Q: What does rev-vdW-DF2//r2SCAN+rVV10 give for the etch step (*Ge)2(*SiH)Ge(OH) + H2O(g) → (*Ge)(*SiH)Ge(OH)2 + *GeH (H2O breaking the Ge-Ge back bond) on (2×1)-reconstructed Si₀.₅Ge₀.₅(100) surface with each dimer atom terminated by one hydrogen atom (1.22 nm² surface cell) (remark: not checked against measurements; one random arrangement of the alloy)?
A: The reactant adsorption energy (negative if bound) is -0.44 eV and the reaction energy from separated reactants to product is 0.37 eV.

Task: estimate the r2SCAN molecular dynamics result for the recoil ejection of Si from the surface of hydrogen-terminated silicon (100) in the 2×1 reconstruction (one H at each end of every dimer) (kick along the outward normal to the Si atom, which has 4 Si-Si bonds to the surface and lies 2.61 Å below the highest atom, 1.18 nm² cell at 0 K, one trajectory after a recoil of 12.36 eV).
Answer: F_restoring on Si at t = 5.97 fs 5.20 eV/Å, F_restoring on Si at t = 12.64 fs 4.56 eV/Å, F_restoring on Si at t = 18.95 fs 2.65 eV/Å, F_restoring on Si at t = 27.7 fs 1.66 eV/Å, F_restoring on Si at t = 36.4 fs 1.42 eV/Å and F_restoring on Si at t = 46.03 fs 1.77 eV/Å

Task: estimate the HSE06 on r2SCAN+rVV10 geometries result for an unsupported (010) nanosheet comprising 4 cationic layers of antipolar Pbca-HfO₂ (indexed with a = 10.0 Å, b = 5.2 Å, c = 5.0 Å, no adsorbates) (remark: this method missed its lab check; it may have no barrier to the lower form; only metastable; the k-mesh can miss a band edge).
Answer: bulk-referenced ionization potential (average of the two surfaces) 10.03 eV

Task: estimate the CCSD(T)//PBE0-D3(BJ) result for the gas-phase reaction CoCl2(thf) → CoCl2 + THF (thf: tetrahydrofuran).
Answer: DH_298 (bond dissociation enthalpy) 101.3 kJ/mol

Task: estimate the B2GP-PLYP-D3(BJ)//ωB97X-D3(BJ) result for the gas-phase dissociative electron attachment e⁻ + Ru(CO)4(CNMe) → Ru(CO)3(CNMe)⁻ + CO (CNMe: methyl isocyanide) (remark: not checked against measurements).
Answer: 0 K thermochemical threshold energy 0.07 eV

Task: estimate the r2SCAN+rVV10//rev-vdW-DF2 result for CHCHCHCC* dissociation to CCHCHCC* + H* at the (111) surface of molybdenum (remark: the same calculation in rev-vdW-DF2 missed its lab check).
Answer: transition-state energy relative to the adsorbed reactant 0.73 eV

Q: What does rev-vdW-DF2//r2SCAN+rVV10 give for the reaction CoCp(CO)2 → Co(C5H5)(CO)* + CO (CoCp(CO)2 = dicarbonyl(cyclopentadienyl)cobalt) on Cu₂O(100) with a bridging OH density of 5.6 nm⁻², as a model of the native oxide on Cu (1.43 nm² supercell) (remark: not checked against measurements; a structure isn't fully relaxed)?
A: The final-state energy with products adsorbed, relative to reactants at infinite separation is 0.61 eV, the overall energy change of reaction from isolated reactants to isolated products is 1.15 eV and the ΔE_des (gaseous product) is 0.54 eV.

Task: estimate the rev-vdW-DF2 result for the reaction W(Cp)* + O* → W(cyclo[CCHCHCHCH])* + OH* on W(110) (remark: this method puts whole depositions too far uphill).
Answer: reaction energy E_rxn, non-interacting separate adsorbates 0.89 eV

Q: What does r2SCAN+rVV10 give for the reaction MoCl5 → MoCl4* + Cl* at a full inhibitor layer of trimethoxy(propyl)silane (bound by Si(nPr)(OMe)3 + H* → SiC5H13O2* + CH4O; 2.3 per nm²) on m-ZrO₂(1̄11) hydroxylated with 4.5 bridging OH nm⁻² (1.33 nm² supercell) (remark: not checked against measurements; a surface atom is drawn up, over an unknown barrier; other bonds change too)?
A: The final-state energy with products adsorbed, relative to reactants at infinite separation is -0.13 eV.

Q: What does unimolecular rate theory on ωB97M(2)//PBE0-D3(BJ) give for gaseous NbBr4 (10 Pa in 100 Pa of N2) (remark: the same calculation in ωB97M-V missed its lab check on main-group rates)?
A: The log10 of the upper limit to the total single-step unimolecular decomposition rate in s⁻¹ at 100 °C is -30.4, the log10 of the upper limit to the total single-step unimolecular decomposition rate in s⁻¹ at 200 °C is -20.7, the log10 of the upper limit to the total single-step unimolecular decomposition rate in s⁻¹ at 300 °C is -14.6 and the log10 of the upper limit to the total single-step unimolecular decomposition rate in s⁻¹ at 400 °C is -10.4.

Q: What does rev-vdW-DF2 give for a single Mn adatom on bare TiN(100) (remark: the same calculation in r2SCAN+rVV10 missed its lab check on metal adatoms)?
A: The atomic adsorption energy with respect to the isolated atom (negative means binding) is -1.585 eV.

Task: estimate the transition-state theory on rev-vdW-DF2//r2SCAN+rVV10 (no better than guessing on published processes) result for the initial uptake of Ge2H6 with no inhibitor on Si0.5Ge0.5(100)-(2×1), with one Cl on each dimer atom versus amorphous SiO2 with 4.1 OH per nm² (partial pressure of the precursor: 10 Pa) (remark: this method missed its lab check on sticking probabilities; first steps on ideal surfaces, not a film's selectivity; one patch of a glass that a learned potential made; the limits are for a further step that takes 1 s or no time; the slab has a lower form; this approach missed its lab check on selectivity; uptake on Cl-terminated SiGe may be too low).
Answer: lower-bound Δlog₁₀(uptake rate) at 400 °C (Cl-terminated SiGe minus SiO₂) -6.3, lower-bound Δlog₁₀(uptake rate) at 500 °C (Cl-terminated SiGe minus SiO₂) -7.2, lower-bound Δlog₁₀(uptake rate) at 600 °C (Cl-terminated SiGe minus SiO₂) -7.9, upper bound on log10 of the uptake rate ratio of Cl-terminated SiGe to SiO₂ at 400 °C 0.6, upper bound on log10 of the uptake rate ratio of Cl-terminated SiGe to SiO₂ at 500 °C 0.5 and upper bound on log10 of the uptake rate ratio of Cl-terminated SiGe to SiO₂ at 600 °C 0.5

Task: estimate the transition-state theory on r2SCAN+rVV10 result for the reaction O-H* + Zr(NMe2)4 → O-Zr(NMe2)3* + HNMe2 (Zr(NMe2)4 = tetrakis(dimethylamido)zirconium) at a full inhibitor layer of bis(dimethylamino)dimethylsilane (bound by SiMe2(NMe2)2 + H* → SiC4H12N* + C2H7N; 2.1 per nm²) on OH-terminated amorphous SiO₂ (4.1 OH nm⁻²) (at a gas pressure of 10 Pa, in a 1.45 nm² simulation cell) (remark: not checked against measurements; one patch of a glass that a learned potential made; the slab has a lower form; with estimated vibrations).
Answer: log10 of the net rate per site in s⁻¹ at 150 °C, for this reaction in the absence of competing ones -3.1, log10 of the net rate per site in s⁻¹ at 250 °C, for this reaction in the absence of competing ones -3.5 and log10 of the net rate per site in s⁻¹ at 350 °C, for this reaction in the absence of competing ones -3.7

Task: estimate the LAK + Boltzmann transport with a constant mean free path result for AuCu3-type LaSn₃ (relaxed using the r2SCAN functional) (remark: not checked against measurements).
Answer: [ρ(B) − ρ(0)]/ρ(0) (orbital, B ⊥ J, mean of three axes, Bλ = 100 T nm) 2.2 %, [ρ(B) − ρ(0)]/ρ(0) (orbital, B ⊥ J, mean of three axes, Bλ = 1000 T nm) 49 %, orbital Δρ/ρ (B ∥ I, three-axis average, Bℓ = 100 T nm) 1.5 % and orbital Δρ/ρ (B ∥ I, three-axis average, Bℓ = 1000 T nm) 20 %

Q: What does r2SCAN+rVV10//rev-vdW-DF2 give for N loss from CHC(CH)N* to give CHCCH* and N* on the Si-terminated (111) facet of CoSi₂ already carrying 16.1 Si adatoms per nm² (surface cell area 1.12 nm²) (remark: the same calculation in rev-vdW-DF2 missed its lab check on clean surfaces' barriers)?
A: The transition-state energy relative to the adsorbed reactant is 1.01 eV and the change in transition-state energy from the clean surface, with both energies relative to the gas is 0.72 eV.

Q: What does RPBE//r2SCAN+rVV10 give for the etch step (*Ge)GeCl3 + Cl(g) → *Ge• + GeCl4(g) (Cl• breaking the last Ge-Ge back bond; once the site has reacted with 2 Cl2) on germanium (100)-(2×1) with a single chlorine on each dimer atom (1.28 nm² surface cell) (remark: not checked against measurements; includes the strain of a crowded layer; without the halogen atom's spin-orbit coupling)?
A: The adsorption energy before reaction (negative if bound) is -0.11 eV, the ΔE_r from isolated reactants to desorbed products is -4.74 eV and the energy of reaction from the isolated reactants to the adsorbed products, without desorption is -4.53 eV.

Task: estimate the r2SCAN+rVV10 result for one HF molecule in F-doped silicon oxide (SiOF) with 7 at.% F (amorphous Si₃₆F₈O₆₈ model) (guest stationary in the most stable position of one cell, its centre 2.54 Å from the nearest atom of the empty glass, nearest guest–host pair H–F at 1.69 Å) (remark: the glass is a bond-switching model).
Answer: highest harmonic eigenfrequency of the guest with the glass immobilised 3810 cm-1, 2nd highest harmonic frequency from the guest-only partial Hessian 550 cm-1, ω_harm of the guest (3rd highest mode, fixed host) 510 cm-1, 4th highest harmonic vibrational wavenumber of the guest in the rigid glass 190 cm-1, 5th highest harmonic vibrational wavenumber of the guest in the rigid glass 70 cm-1 and 6th highest harmonic vibrational wavenumber of the guest in the rigid glass 60 cm-1

Task: estimate the PBE0-D3(BJ) on r2SCAN+rVV10 geometries result for the reaction Si-O + H2O → Si-OH + H-O of one molecule with one Si-O bond in amorphous phase of La₂Si₂O₇ (one site chosen for a low-lying TS, bond length 1.59 Å, attacked Si neighbors: 4 O, leaving O neighbors: 1 Si + 2 La, angles to the bond: 105°, 141°) (remark: the same calculation in r2SCAN+rVV10 missed its lab check on reaction energies; a learned potential made the glass; other bonds change too; the search is unsure in glasses with a metal; the attacked bond doesn't fully break).
Answer: E(product) − E(empty glass) − E(free molecule) -0.30 eV

Q: What does PBEsol ΔSCF on r2SCAN+rVV10 geometries give for a Cl atom (bonded to 3 Rh of the surface; one of 3 alike) of reacted PCl3 (split into P (on Rh) and 3 × Cl (on Rh)) on uncovered (111) face of rhodium (adsorption density 1.01 nm⁻²) (remark: its lab check passed, but had no case like this; other products may be lower)?
A: The Cl 2p3/2 binding energy (referenced to the Fermi level, calibrated to one measured line) is 198.65 eV.

Q: What does PBEsol + Boltzmann transport with a constant mean free path give for SrCu₂Si₂ (I4/mmm) (relaxed using the r2SCAN functional) (remark: not checked against measurements)?
A: The [ρ(B) − ρ(0)]/ρ(0) (orbital, B ⊥ J, mean of three axes, Bλ = 100 T nm) is 0.49 %, the [ρ(B) − ρ(0)]/ρ(0) (orbital, B ⊥ J, mean of three axes, Bλ = 1000 T nm) is 19 %, the orbital Δρ/ρ (B ∥ I, three-axis average, Bℓ = 100 T nm) is 0.18 % and the orbital Δρ/ρ (B ∥ I, three-axis average, Bℓ = 1000 T nm) is 8.2 %.

Task: estimate the ωB97M-V//ωB97X-D3(BJ) result for gaseous H2S2 (name: disulfane) (remark: not checked against measurements).
Answer: anion VDE 2.28 eV

Task: estimate the harmonic transition-state theory on RPBE//rev-vdW-DF2 result for AlHI₂(ads) → AlHI(ads) + I(ads) on IrAl(110) with mixed Al/Ir termination (remark: a bond is so stretched that an adsorbate may be little more than its pieces; the barrier may be too low, as DFT didn't follow the whole path).
Answer: log10(k_1/s⁻¹), forward step, T = 200 °C 6.5, log10(k_1/s⁻¹), forward step, T = 300 °C 7.5, log10(k_1/s⁻¹), forward step, T = 400 °C 8.2 and 300 °C reverse rate constant per site at unit coverages, log10(k/s⁻¹) 3.6

Task: estimate the r2SCAN+rVV10 result for the reaction Si-N + H2O → Si-OH + H-N of one molecule with one Si-N bond in amorphous phase of Si₂N₂O (at one 1.87 Å bond picked for a low product, with the attacked Si bonded to 1 O and 3 N, and the leaving N to 3 Si at angles of 89° and 153° to the bond, in the product) (remark: a learned potential made the glass).
Answer: separation between the Si under attack and the departing N 3.17 Å, distance between the attacked Si and the O of the molecule 1.63 Å, r(O_mol···H_transferred) 3.42 Å and N···H distance (leaving atom to transferred atom) 1.01 Å

Q: What does r2SCAN+rVV10 give for S adsorbed on clean Cu(110), coverage 11.2 nm⁻² (0.72 nm² surface cell) (remark: a rebuilt layer, which a real surface needn't reach)?
A: The average Bader charge before modification on lifted surface Cu bonded to 3 added S is -0.01 e, the post-modification mean Bader charge, lifted surface Cu bonded to 3 added S is 0.50 e, the mean interatomic distance r(Cu–Cu) in the intact back bonds before the surface is modified, for a lifted surface Cu that goes on to bind 3 added S is 2.478 Å and the average length of the intact Cu–Cu back bonds after surface modification, for a lifted surface Cu bonded to 3 added S is 2.669 Å.